Simulation summary

trigonal Mg7Ag2 (11-20) surface [P-3m1, no. 164] by r2SCAN → E_vac − EF 3.92 eV
tetragonal Sc2AlH2 (112) surface [I4/mmm, no. 139] by r2SCAN → E_vac − EF 3.02 eV
B2 NiGa [Pm-3m], (111) surface, no spin by LDA → E_vac − EF 4.86 eV
Sc8Ti9SnB36 [R-3m], (10-14) surface by r2SCAN → E_vac − EF 3.98 eV
Ta6Fe7 mu phase (20-25) surface by r2SCAN → E_vac − EF 4.29 eV
orthorhombic SmFe2SiC (112) surface [Cmcm, no. 63] by r2SCAN → E_vac − EF 3.82 eV
tetragonal V2Rh5Ge (112) surface [P4/mmm, no. 123] by r2SCAN → E_vac − EF 4.74 eV
CrFe4 [Fmmm], (012) surface by r2SCAN → E_vac − EF 4.10 eV
rhombohedral Sm2Co15Ga2 (10-11) surface [R-3m, no. 166] by r2SCAN → E_vac − EF 3.70 eV
rhombohedral Fe6AlGe (12-38) surface [R-3m, no. 166] by r2SCAN → E_vac − EF 4.31 eV
MgZn2-type ZrOs2 (10-11) surface by r2SCAN → E_vac − EF 3.79 eV
orthorhombic Co3Pt5 (221) surface [Cmmm, no. 65] by r2SCAN → E_vac − EF 5.18 eV
hexagonal Zr5NiSn3 (11-20) surface [P6_3/mcm, no. 193], no spin by PBEsol → E_vac − EF 4.18 eV
Y2Cu2Zn [Immm], (112) surface by r2SCAN → E_vac − EF 3.51 eV
monoclinic Hf2Ti2N3 (101) surface [C2/m, no. 12] by r2SCAN → E_vac − EF 2.76 eV
tetragonal Co2Be (100) surface [I4/mmm, no. 139] by r2SCAN → E_vac − EF 4.29 eV